Calculated properties

We ran TASK on MgSnO3 [Cmcm] and found that its calculated smallest direct gap is 4.079 eV. We ran r2SCAN meta-GGA on Sr2CdSb2 [Cmc2_1] (ε = +1% along [001], all other strain components zero) and found that its strain-induced change in total energy is 0.396 meV per atom and its tension-positive uniaxial stress is 0.374 GPa. When LaCuAl [Imm2] is calculated with optB88-vdW (remark: doubtful: it includes the strain energy of another functional's geometry), the E_f is -0.36 eV per atom. When Ni9InSb2 [P-3m1] is calculated with AM05 (remark: doubtful: it includes the strain energy of another functional's geometry), the enthalpy of mixing ΔH_mix from the Pm-3m end members Ni3In and Ni3Sb is -34.96 meV per atom. When HfPtS4 [P-3m1] ((0001) plane strained biaxially by -2%) is calculated with SevenNet-0+D3(BJ) (machine-learned potential), the strain-induced change in total energy is 7.376 meV per atom and the average in-plane stress (σ_xx + σ_yy)/2 (tensile > 0) is -3.134 GPa. When FeNi3B2 [Fmm2] is calculated with AM05 (remark: not the ground state), the electronic density of states near the Fermi level (within about 0.2 eV) is 0.813 states/eV per atom, the degree of spin polarisation around E_F is -29.60 % and the largest atomic spin magnetic moment is 1.859 Bohr magnetons. When LiCu3TiTe4 [P-43m] (+3% biaxial strain in the (111) plane) is calculated with DFT (PBEsol) (remark: without LO-TO splitting), the top zone-centre optical mode is 330 cm^-1. When PdNi2In [P4/mmm] is calculated with MACE-MPA-0 (machine-learned potential), the atomic volume is 14.3 Å3/atom. We ran DFT (PBEsol) on Sr2PtAu3 [R-3m] and found that its bulk modulus B_0 is 96 GPa. We ran r2SCAN meta-GGA on Ag2Ga2S3Te [C2] and found that its average distance d_avg from Ga to the 3 nearest atoms is 2.303 Å. When AlB2-type scandium diboride [P6/mmm] ((0001) plane strained biaxially by +1.6%) is calculated with DFT (PBEsol), the lattice strain Δd/d_0 of the (0001) planes is -0.590 %. We ran SCAN on Be2CdS2Se [Cmc2_1] (remark: doubtful: it includes the strain energy of another functional's geometry) and found that its E_f is -1.00 eV per atom.